Ni3Ga4 (Ia-3d) by r²SCAN -> interband ε2 (3 eV) 10, interband ε2 (5 eV) 12
GaAuRhLa$_2$ (#11) by r²SCAN -> interband ε2 (3 eV) 13, interband ε2 (5 eV) 8.1
Pd$_5$IrTi$_2$ (#55) by r²SCAN -> interband ε2 (3 eV) 27, interband ε2 (5 eV) 6.5
IrPdB (Fdd2) by r²SCAN -> interband ε2 (0.5 eV) 98, interband ε2 (0.75 eV) 69, interband ε2 (1 eV) 41, interband ε2 (1.25 eV) 29, interband ε2 (1.5 eV) 23, interband ε2 (2 eV) 17
Ta4Ru5In (P4/mmm) by r²SCAN -> interband ε2 (3 eV) 27, interband ε2 (5 eV) 14
Zn$_6$Rh$_2$Mg (#12) by r²SCAN -> interband ε2 (0.5 eV) 75, interband ε2 (0.75 eV) 44, interband ε2 (1 eV) 29, interband ε2 (1.25 eV) 23, interband ε2 (1.5 eV) 18, interband ε2 (2 eV) 15
InAu$_3$Ba$_4$ (#25) by r²SCAN -> interband ε2 (0.5 eV) 56, interband ε2 (0.75 eV) 37, interband ε2 (1 eV) 24, interband ε2 (1.25 eV) 17, interband ε2 (1.5 eV) 14, interband ε2 (2 eV) 7.7
Cu$_2$F$_3$ (#44) by r2SCAN+U -> interband ε2 (0.5 eV) 0.28, interband ε2 (0.75 eV) 0.00, interband ε2 (1 eV) 0.00, interband ε2 (1.25 eV) 0.01, interband ε2 (1.5 eV) 0.04, interband ε2 (2 eV) 1.1
Ca2RuPdN (P4/mmm) by r²SCAN -> interband ε2 (0.5 eV) 36, interband ε2 (0.75 eV) 27, interband ε2 (1 eV) 40, interband ε2 (1.25 eV) 24, interband ε2 (1.5 eV) 13, interband ε2 (2 eV) 7.4
IrZr$_{10}$Sb$_5$ (#97) by r²SCAN -> interband ε2 (0.5 eV) 71, interband ε2 (0.75 eV) 55, interband ε2 (1 eV) 42, interband ε2 (1.25 eV) 31, interband ε2 (1.5 eV) 25, interband ε2 (2 eV) 15
GaZn (#12) by r²SCAN -> interband ε2 (0.5 eV) 110, interband ε2 (0.75 eV) 80, interband ε2 (1 eV) 56, interband ε2 (1.25 eV) 44, interband ε2 (1.5 eV) 37, interband ε2 (2 eV) 37
ZnAuTa$_2$ (#99) by r²SCAN -> interband ε2 (0.5 eV) 58, interband ε2 (0.75 eV) 36, interband ε2 (1 eV) 38, interband ε2 (1.25 eV) 39, interband ε2 (1.5 eV) 29, interband ε2 (2 eV) 23
Ni$_5$MgP (#123) by r²SCAN -> interband ε2 (3 eV) 11, interband ε2 (5 eV) 6.3
MgYCa$_2$Te$_4$ (#10) by r2SCAN+rVV10 -> interband ε2 (0.5 eV) 6.3, interband ε2 (0.75 eV) 3.6, interband ε2 (1 eV) 2.7, interband ε2 (1.25 eV) 1.5, interband ε2 (1.5 eV) 0.66, interband ε2 (2 eV) 0.89
RhRuNiNb (#47) by r²SCAN -> interband ε2 (3 eV) 29, interband ε2 (5 eV) 8.8
Au$_3$CuSc$_4$ (#166) by r²SCAN -> interband ε2 (0.5 eV) 84, interband ε2 (0.75 eV) 30, interband ε2 (1 eV) 12, interband ε2 (1.25 eV) 6.9, interband ε2 (1.5 eV) 6.6, interband ε2 (2 eV) 5.5
Ga$_2$Mg$_4$La (#65) by r²SCAN -> interband ε2 (0.5 eV) 47, interband ε2 (0.75 eV) 39, interband ε2 (1 eV) 27, interband ε2 (1.25 eV) 28, interband ε2 (1.5 eV) 33, interband ε2 (2 eV) 26
PtTa$_4$Si (#124) by r²SCAN -> interband ε2 (0.5 eV) 74, interband ε2 (0.75 eV) 42, interband ε2 (1 eV) 35, interband ε2 (1.25 eV) 30, interband ε2 (1.5 eV) 24, interband ε2 (2 eV) 27
SnCuIrMg (#216) by r²SCAN -> interband ε2 (0.5 eV) 41, interband ε2 (0.75 eV) 33, interband ε2 (1 eV) 11, interband ε2 (1.25 eV) 6.8, interband ε2 (1.5 eV) 4.4, interband ε2 (2 eV) 7.0
W$_2$V$_2$Nb (#166) by r²SCAN -> interband ε2 (3 eV) 18, interband ε2 (5 eV) 19
SnGa$_3$Mg$_3$ (#176) by r²SCAN -> interband ε2 (0.5 eV) 166, interband ε2 (0.75 eV) 121, interband ε2 (1 eV) 87, interband ε2 (1.25 eV) 69, interband ε2 (1.5 eV) 55, interband ε2 (2 eV) 29
CrMnFe2 (F-43m) by r²SCAN -> interband ε2 (3 eV) 21, interband ε2 (5 eV) 8.4
InPt$_2$Mg$_3$ (#227) by r²SCAN -> interband ε2 (0.5 eV) 102, interband ε2 (0.75 eV) 55, interband ε2 (1 eV) 39, interband ε2 (1.25 eV) 34, interband ε2 (1.5 eV) 30, interband ε2 (2 eV) 20
Ac3Al4Si6 (P-3m1) by r²SCAN -> interband ε2 (3 eV) 16, interband ε2 (5 eV) 9.5